crystal; case; theory; remark; result
amorphous In-Zn mixed oxide with a molar In-to-Zn ratio of 1:3; "O atom (bonded to 4 Zn; 3.08 Å from the defect) at an O vacancy with one H 2.2 Å away (charge -1; as H on metal; the missing O was bonded to 1 In and 3 Zn; the metals nearest to the vacant site are Zn at 1.6 Å, In at 1.9 Å, Zn at 2.1 Å, Zn at 2.2 Å and Zn at 3.2 Å)"; DFT-r2SCAN; "such values missed their lab check; a learned potential made the glass; the structure isn't a minimum in HSE06; it may ionize in a larger cell; metals trap two of the electrons, and in HSE06 such forms are almost never as stable as charge +1"; "¹⁷O NMR quadrupolar coupling parameter C_Q 3.20 MHz; asymmetry parameter of the nuclear quadrupole interaction 0.54"
amorphous Ga-Zn mixed oxide with a molar Ga-to-Zn ratio of 5:1; "O atom (bonded to 3 Ga; 2.12 Å from the defect) at an O vacancy (charge +2; the missing O was bonded to 2 Ga and 2 Zn; nearest metals Ga at 2.2 Å, Ga at 2.4 Å, Zn at 2.5 Å, Zn at 2.8 Å and Ga at 3.4 Å)"; LAK on r²SCAN geometries; "such values missed their lab check; a learned potential made the glass"; ¹⁷O NMR quadrupolar coupling parameter C_Q 5.64 MHz
amorphous In-Ga mixed oxide with a molar In-to-Ga ratio of 1:5; "O atom (bonded to 3 Ga; to 4 Ga without the defect; 3.79 Å from the defect) at an O vacancy holding one H (charge +1; as H on metal; the missing O was bonded to 3 Ga; nearest metals Ga at 1.8 Å, Ga at 2.0 Å, Ga at 2.1 Å, Ga at 3.1 Å and Ga at 3.6 Å)"; HSE06 on r²SCAN geometries; "such values missed their lab check; a learned potential made the glass"; ¹⁷O NMR quadrupolar coupling parameter C_Q 5.43 MHz
amorphous Ga-Zn mixed oxide with a molar Ga-to-Zn ratio of 1:5; "O atom (bonded to 4 Zn; 3.78 Å from the defect) at an O vacancy holding one H (charge +1; as H on metal; the missing O was bonded to 5 Zn; nearest metals Zn at 2.1 Å, Zn at 2.1 Å, Zn at 2.4 Å, Zn at 2.4 Å and Zn at 2.8 Å)"; HSE06 on r²SCAN geometries; "such values missed their lab check; a learned potential made the glass"; ¹⁷O NMR quadrupolar coupling parameter C_Q 3.34 MHz
amorphous In-Ga-Zn-O (In:Ga:Zn = 1:1:2); "O atom (bonded to 2 In, 1 Ga and 1 Zn; 3.38 Å from the defect) at an O vacancy (charge +2; the missing O was bonded to 2 In and 2 Zn; nearest metals Zn at 1.8 Å, In at 2.3 Å, In at 2.3 Å, Zn at 2.8 Å and Ga at 3.3 Å)"; DFT-r2SCAN; "such values missed their lab check; a learned potential made the glass"; "¹⁷O NMR quadrupolar coupling parameter C_Q -2.23 MHz; asymmetry parameter of the nuclear quadrupole interaction 0.80"
amorphous In-Ga-Zn-O (In:Ga:Zn = 4:1:1); O atom (bonded to 3 In and 1 Zn at 2.04 to 2.36 Å), quenched structure 6, no defects; HSE06 on r²SCAN geometries; "such values missed their lab check; a learned potential made the glass"; ¹⁷O NMR quadrupolar coupling parameter C_Q 3.53 MHz
amorphous In-Ga mixed oxide with a molar In-to-Ga ratio of 1:1; "O atom (bonded to 2 In and 2 Ga; to 1 In and 2 Ga without the defect; 3.15 Å from the defect) at an O vacancy holding two H (charge 0; as two H on metals; the missing O was bonded to 2 In and 1 Ga; nearest metals Ga at 1.7 Å, In at 2.2 Å, In at 2.2 Å, In at 3.6 Å and Ga at 3.7 Å)"; DFT-r2SCAN; "such values missed their lab check; a learned potential made the glass"; "¹⁷O NMR quadrupolar coupling parameter C_Q 3.62 MHz; asymmetry parameter of the nuclear quadrupole interaction 0.44"
amorphous In-Ga oxide (In:Ga = 1:2); "O atom (bonded to 1 In and 2 Ga; 3.50 Å from the defect) at interstitial H (charge +1; as a hydroxyl; nearest metals Ga at 2.4 Å, In at 2.6 Å, In at 2.7 Å, In at 2.9 Å and Ga at 3.1 Å)"; LAK on r²SCAN geometries; "such values missed their lab check; a learned potential made the glass"; ¹⁷O NMR quadrupolar coupling parameter C_Q 3.71 MHz
amorphous In-Ga-Zn-O (In:Ga:Zn = 5:1:3); "O atom (bonded to 1 In, 1 Ga and 2 Zn; to 1 Ga and 2 Zn without the defect; 2.74 Å from the defect) at an O vacancy holding one H (charge -1; as H on metal; the missing O was bonded to 2 In and 2 Zn; nearest metals In at 1.6 Å, In at 2.0 Å, Zn at 2.1 Å, Zn at 3.2 Å and Zn at 3.5 Å)"; HSE06 on r²SCAN geometries; "such values missed their lab check; a learned potential made the glass; metals trap two of the electrons, and in HSE06 such forms are almost never as stable as charge +1"; ¹⁷O NMR quadrupolar coupling parameter C_Q 3.74 MHz
amorphous Ga-Zn oxide (Ga:Zn = 1:2); "O atom (bonded to 1 Ga and 2 Zn; 3.11 Å from the defect) at an O vacancy (charge 0; the missing O was bonded to 1 Ga and 2 Zn; nearest metals Zn at 1.6 Å, Zn at 1.6 Å, Ga at 1.6 Å, Zn at 3.3 Å and Zn at 3.4 Å)"; DFT-r2SCAN; "such values missed their lab check; a learned potential made the glass; the sign means little, as η is near 1"; "¹⁷O NMR quadrupolar coupling parameter C_Q -3.78 MHz; asymmetry parameter of the nuclear quadrupole interaction 0.91"
amorphous In-Ga-Zn-O (In:Ga:Zn = 3:1:2); "O atom (bonded to 3 In and 1 Ga; 3.29 Å from the defect) at an O vacancy holding two H (charge 0; as two H on metals; the missing O was bonded to 2 In, 1 Ga and 1 Zn; nearest metals In at 2.0 Å, In at 2.2 Å, Ga at 2.3 Å, Zn at 2.8 Å and Ga at 3.3 Å)"; LAK on r²SCAN geometries; "such values missed their lab check; a learned potential made the glass; includes a lasting rearrangement of the glass; the sign means little, as η is near 1"; ¹⁷O NMR quadrupolar coupling parameter C_Q 3.46 MHz
amorphous Ga-Zn oxide (Ga:Zn = 1:1); "O atom (bonded to 1 Ga and 3 Zn; 3.65 Å from the defect) at an O vacancy with one H 2.2 Å away (charge -1; as H on metal; the missing O was bonded to 1 Ga and 3 Zn; the metals nearest to the vacant site are Zn at 1.5 Å, Zn at 1.9 Å, Zn at 2.1 Å, Ga at 2.3 Å and Ga at 3.4 Å)"; LAK on r²SCAN geometries; "such values missed their lab check; a learned potential made the glass; the structure isn't a minimum in HSE06; metals trap two of the electrons"; ¹⁷O NMR quadrupolar coupling parameter C_Q 2.88 MHz
Ga₂O₃ in the amorphous phase; "O atom (bonded to 3 Ga; 2.76 Å from the defect) (the lower in coupling of 2 such) at an O vacancy holding one H (charge +1; as H on metal; the missing O was bonded to 3 Ga; nearest metals Ga at 1.9 Å, Ga at 2.2 Å, Ga at 2.6 Å, Ga at 2.7 Å and Ga at 2.9 Å)"; LAK on r²SCAN geometries; "such values missed their lab check; a learned potential made the glass"; ¹⁷O NMR quadrupolar coupling parameter C_Q 4.34 MHz
amorphous In-Ga-Zn-O (In:Ga:Zn = 3:2:1); O atom (bonded to 4 In at 2.14 to 2.18 Å), quenched structure 3, no defects; DFT-r2SCAN; "such values missed their lab check; a learned potential made the glass"; "¹⁷O NMR quadrupolar coupling parameter C_Q -2.60 MHz; asymmetry parameter of the nuclear quadrupole interaction 0.70"
amorphous Ga-Zn oxide (Ga:Zn = 2:1); O atom (bonded to 2 Ga and 1 Zn at 1.83 to 1.95 Å), defect-free, quenched sample 3; DFT-r2SCAN; "such values missed their lab check; a learned potential made the glass"; "¹⁷O NMR quadrupolar coupling parameter C_Q 5.45 MHz; asymmetry parameter of the nuclear quadrupole interaction 0.65"
amorphous In-Zn mixed oxide with a molar In-to-Zn ratio of 1:1; "O atom (bonded to 1 In and 2 Zn; 3.00 Å from the defect) at interstitial H (charge -1; as H on metal; nearest metals Zn at 1.6 Å, In at 2.0 Å, Zn at 2.4 Å, Zn at 2.7 Å and Zn at 3.1 Å)"; LAK on r²SCAN geometries; "such values missed their lab check; a learned potential made the glass; usually not the lowest form at this charge; includes a lasting rearrangement of the glass; the sign means little, as η is near 1"; ¹⁷O NMR quadrupolar coupling parameter C_Q 1.49 MHz
amorphous In-Ga-Zn oxide (In:Ga:Zn = 2:3:1); "O atom (bonded to 3 In and 1 Ga; 3.15 Å from the defect) at an O vacancy holding one H (charge +1; as H on metal; the missing O was bonded to 2 In and 2 Ga; nearest metals In at 2.1 Å, Ga at 2.2 Å, Ga at 2.4 Å, In at 2.5 Å and Zn at 2.9 Å)"; HSE06 on r²SCAN geometries; "such values missed their lab check; a learned potential made the glass"; ¹⁷O NMR quadrupolar coupling parameter C_Q 3.28 MHz
amorphous In-Zn mixed oxide with a molar In-to-Zn ratio of 1:2; "O atom (bonded to 4 Zn; 3.71 Å from the defect) at an O vacancy holding two H (charge +2; as one H on metal and a hydroxyl; the missing O was bonded to 2 In and 1 Zn; nearest metals Zn at 1.9 Å, In at 2.0 Å, In at 2.0 Å, In at 3.2 Å and Zn at 3.9 Å)"; DFT-r2SCAN; "such values missed their lab check; a learned potential made the glass"; "¹⁷O NMR quadrupolar coupling parameter C_Q 2.19 MHz; asymmetry parameter of the nuclear quadrupole interaction 0.47"
amorphous In-Ga oxide (In:Ga = 2:1); O atom (bonded to 3 In and 1 Ga at 2.08 to 2.27 Å), defect-free, quenched sample 6; DFT-r2SCAN; "such values missed their lab check; a learned potential made the glass"; "¹⁷O NMR quadrupolar coupling parameter C_Q 2.20 MHz; asymmetry parameter of the nuclear quadrupole interaction 0.78"
amorphous In-Ga-Zn oxide (In:Ga:Zn = 2:1:2); "O atom (of a hydroxyl; neighbours Zn at 1.98 Å (which has 4 O), In at 2.31 Å (5 O), In at 2.49 Å (5 O); H at 0.978 Å; 0.98 Å from the defect) at interstitial H (charge -1; as a hydroxyl; nearest metals Zn at 2.4 Å, In at 2.5 Å, Zn at 2.7 Å, In at 2.9 Å and In at 3.0 Å)"; HSE06 on r²SCAN geometries; "such values missed their lab check; a learned potential made the glass; it may ionize in a larger cell; metals trap two of the electrons, and in HSE06 such forms are almost never as stable as charge +1"; "¹⁷O NMR quadrupolar coupling parameter C_Q -5.25 MHz; asymmetry parameter of the nuclear quadrupole interaction 0.20"
amorphous In-Zn mixed oxide with a molar In-to-Zn ratio of 2:1; "O atom (bonded to 3 In and 1 Zn; 3.15 Å from the defect) at an O vacancy (charge 0; the missing O was bonded to 3 In and 1 Zn; nearest metals In at 1.6 Å, In at 2.1 Å, In at 2.4 Å, Zn at 2.7 Å and In at 3.7 Å)"; LAK on r²SCAN geometries; "such values missed their lab check; a learned potential made the glass; it may ionize in a larger cell; the sign means little, as η is near 1"; ¹⁷O NMR quadrupolar coupling parameter C_Q -2.26 MHz
amorphous In-Zn mixed oxide with a molar In-to-Zn ratio of 5:1; "O atom (neighbours In at 2.08 Å (which has 6 O), In at 2.09 Å (5 O), In at 2.17 Å (5 O); 2.35 Å from the defect) at interstitial H (charge -1; as H on metal; nearest metals Zn at 1.7 Å, In at 1.9 Å, In at 2.3 Å, In at 3.1 Å and In at 3.4 Å)"; HSE06 on r²SCAN geometries; "such values missed their lab check; a learned potential made the glass; usually not the lowest form at this charge; the sign means little, as η is near 1"; "¹⁷O NMR quadrupolar coupling parameter C_Q 2.83 MHz; asymmetry parameter of the nuclear quadrupole interaction 0.97"
amorphous In-Zn mixed oxide with a molar In-to-Zn ratio of 1:5; O atom (bonded to 2 In and 2 Zn at 1.93 to 2.30 Å), quenched structure 6, no defects; DFT-r2SCAN; "such values missed their lab check; a learned potential made the glass"; "¹⁷O NMR quadrupolar coupling parameter C_Q -2.49 MHz; asymmetry parameter of the nuclear quadrupole interaction 0.85"
amorphous In-Ga-Zn-O (In:Ga:Zn = 10:1:1); "O atom (bonded to 3 In; 1.51 Å from the defect) at interstitial H (charge +1; as a hydroxyl; nearest metals In at 2.6 Å, In at 2.6 Å, Zn at 2.7 Å, In at 2.8 Å and In at 3.3 Å)"; HSE06 on r²SCAN geometries; "such values missed their lab check; a learned potential made the glass"; ¹⁷O NMR quadrupolar coupling parameter C_Q -3.58 MHz